{"formula": "gaseous CBr3I", "case": "name: tribromoiodomethane", "xc": "PBE0-D3(BJ)//ωB97X-D3(BJ)", "vertical ionization energy [eV]": 9.35}
{"formula": "gaseous Ni(CO)3(NH3)", "case": "name: amminetricarbonylnickel", "xc": "ωB97M-V//ωB97X-D3(BJ)", "remark": "not checked against measurements; the double hybrid and the other functionals disagree", "vertical ionization energy [eV]": 7.33, "adiabatic ionization energy [eV]": 6.67}
{"formula": "gaseous Mo(PhEt)(CO)2", "case": "name: dicarbonyl(ethylbenzene)molybdenum", "xc": "r2SCAN-D4//ωB97X-D3(BJ)", "remark": "not checked against measurements", "vertical ionization energy [eV]": 6.98, "adiabatic ionization energy [eV]": 6.78, "vertical electron affinity [eV]": 1.07, "adiabatic electron affinity [eV]": 1.35, "anion vertical detachment energy [eV]": 1.48}
{"formula": "gaseous Ga(NEt2)", "case": "name: (diethylamido)gallium", "xc": "ωB97M-V//ωB97X-D3(BJ)", "vertical ionization energy [eV]": 7.73}
{"formula": "gaseous Sn(allyl)", "case": "name: (allyl)tin", "xc": "PBE0-D3(BJ)//ωB97X-D3(BJ)", "remark": "not checked against measurements", "vertical ionization energy [eV]": 6.44, "adiabatic ionization energy [eV]": 6.39, "vertical electron affinity [eV]": 0.33, "adiabatic electron affinity (the anion is rearranged) [eV]": 0.72, "anion vertical detachment energy (the anion is rearranged) [eV]": 1.18}
{"formula": "gaseous Zr(NH2)2", "case": "name: diamidozirconium", "xc": "B2GP-PLYP-D3(BJ)//ωB97X-D3(BJ)", "remark": "not checked against measurements; a ground state's spin is unsure; not a one-electron transition, so may not be a spectrum's first strong band", "vertical ionization energy [eV]": 6.09}
{"formula": "gaseous YCl3(NHMe2)", "case": "name: trichloro(dimethylamine)yttrium", "xc": "ωB97M-V//ωB97X-D3(BJ)", "remark": "not checked against measurements", "vertical ionization energy [eV]": 10.90, "adiabatic ionization energy (the cation is in loosely held pieces) [eV]": 9.31, "adiabatic electron affinity [eV]": 0.37, "anion vertical detachment energy [eV]": 1.16}
{"formula": "gaseous C2F5Cl", "case": "name: chloropentafluoroethane", "xc": "PBE0-D3(BJ)//ωB97X-D3(BJ)", "vertical ionization energy [eV]": 12.65, "adiabatic ionization energy [eV]": 11.65}
{"formula": "gaseous Te(SH)", "case": "name: (sulfanyl)tellurium", "xc": "B2GP-PLYP-D3(BJ)//ωB97X-D3(BJ)", "remark": "not checked against measurements", "vertical ionization energy [eV]": 8.47, "vertical electron affinity [eV]": 1.80, "adiabatic electron affinity [eV]": 1.96, "anion vertical detachment energy [eV]": 1.97}
{"formula": "gaseous SnCl3(dmae)", "case": "name: trichloro(2-dimethylaminoethoxo)tin", "xc": "ωB97M-V//ωB97X-D3(BJ)", "remark": "not checked against measurements", "vertical ionization energy [eV]": 10.21, "adiabatic ionization energy (the cation is rearranged) [eV]": 8.26, "vertical electron affinity [eV]": 0.33, "adiabatic electron affinity [eV]": 1.78, "anion vertical detachment energy [eV]": 3.08}
{"formula": "gaseous Fe(C2H4)(CO)4", "case": "name: tetracarbonyl(ethylene)iron", "xc": "B2GP-PLYP-D3(BJ)//ωB97X-D3(BJ)", "remark": "not checked against measurements; the double hybrid and the other functionals disagree; an electronic state is unsure", "vertical ionization energy [eV]": 9.45}
{"formula": "gaseous GeCl3(SMe)", "case": "name: trichloro(methanethiolato)germane", "xc": "ωB97M-V//ωB97X-D3(BJ)", "remark": "not checked against measurements", "vertical ionization energy [eV]": 9.83, "adiabatic ionization energy [eV]": 9.39, "vertical electron affinity [eV]": 0.26, "adiabatic electron affinity [eV]": 1.61, "anion vertical detachment energy [eV]": 3.29}
{"formula": "gaseous AsH2", "case": "name: arsenic dihydride", "xc": "CCSD(T)//ωB97X-D3(BJ)", "remark": "not checked against measurements", "vertical ionization energy [eV]": 9.34, "vertical electron affinity [eV]": 1.20, "adiabatic electron affinity [eV]": 1.22, "anion vertical detachment energy [eV]": 1.20}
{"formula": "gaseous CuCl(NMe3)", "case": "name: chloro(trimethylamine)copper", "xc": "r2SCAN-D4//ωB97X-D3(BJ)", "remark": "not checked against measurements; the double hybrid and the other functionals disagree", "vertical ionization energy [eV]": 8.36, "adiabatic ionization energy [eV]": 8.17}
{"formula": "gaseous SnF4(py)", "case": "name: tetrafluoro(pyridine)tin", "xc": "B2GP-PLYP-D3(BJ)//ωB97X-D3(BJ)", "remark": "not checked against measurements", "vertical ionization energy [eV]": 11.05, "adiabatic ionization energy (the cation is in loosely held pieces) [eV]": 10.24, "vertical electron affinity [eV]": 0.64, "adiabatic electron affinity [eV]": 1.39, "anion vertical detachment energy [eV]": 2.95}
{"formula": "gaseous SnO(OH)2", "case": "name: dihydroxooxotin", "xc": "ωB97M-V//ωB97X-D3(BJ)", "remark": "not checked against measurements", "vertical ionization energy [eV]": 10.04, "adiabatic ionization energy [eV]": 9.59, "vertical electron affinity [eV]": 0.92, "adiabatic electron affinity [eV]": 2.20}
{"formula": "gaseous CuCl(CO)", "case": "name: carbonylchlorocopper", "xc": "ωB97M-V//ωB97X-D3(BJ)", "remark": "not checked against measurements", "vertical ionization energy [eV]": 10.12, "adiabatic ionization energy [eV]": 10.01, "vertical electron affinity [eV]": 0.42, "adiabatic electron affinity [eV]": 0.67, "anion vertical detachment energy [eV]": 1.10}
{"formula": "gaseous InMe2(NSi2H6)", "case": "name: (disilylamido)dimethylindium", "xc": "PBE0-D3(BJ)//ωB97X-D3(BJ)", "remark": "not checked against measurements", "vertical ionization energy [eV]": 8.75, "adiabatic ionization energy [eV]": 8.04, "adiabatic electron affinity [eV]": 0.85, "anion vertical detachment energy [eV]": 1.78}
{"formula": "gaseous GaBr3(CO)", "case": "name: tribromo(carbonyl)gallium", "xc": "ωB97M-V//ωB97X-D3(BJ)", "remark": "not checked against measurements", "vertical ionization energy [eV]": 10.62, "adiabatic ionization energy [eV]": 9.97, "vertical electron affinity [eV]": 0.19, "adiabatic electron affinity [eV]": 1.88, "anion vertical detachment energy [eV]": 3.06}
{"formula": "gaseous ZnEt(NMe2)", "case": "name: (dimethylamido)(ethyl)zinc", "xc": "CCSD(T)//ωB97X-D3(BJ)", "remark": "not checked against measurements", "vertical ionization energy [eV]": 7.57}
{"formula": "gaseous Ca(O2CH)", "case": "name: (formato)calcium", "xc": "PBE0-D3(BJ)//ωB97X-D3(BJ)", "remark": "not checked against measurements", "vertical ionization energy [eV]": 5.61, "adiabatic ionization energy [eV]": 5.49, "vertical electron affinity [eV]": 0.71, "adiabatic electron affinity [eV]": 0.76, "anion vertical detachment energy [eV]": 0.82}
{"formula": "gaseous TeF4", "case": "name: tellurium tetrafluoride", "xc": "CCSD(T)//ωB97X-D3(BJ)", "remark": "not checked against measurements", "vertical ionization energy [eV]": 12.82, "adiabatic ionization energy [eV]": 12.22, "vertical electron affinity [eV]": 0.79, "anion vertical detachment energy [eV]": 4.17}
{"formula": "gaseous NHBr2", "case": "name: dibromoamine", "xc": "r2SCAN-D4//ωB97X-D3(BJ)", "remark": "this method's mean absolute error is over its lab check's limit", "vertical ionization energy [eV]": 9.54}
{"formula": "gaseous ZnF", "case": "name: zinc monofluoride", "xc": "r2SCAN-D4//ωB97X-D3(BJ)", "remark": "not checked against measurements", "vertical ionization energy [eV]": 9.76, "adiabatic ionization energy [eV]": 9.66, "vertical electron affinity [eV]": 1.78, "adiabatic electron affinity [eV]": 1.88, "anion vertical detachment energy [eV]": 2.08}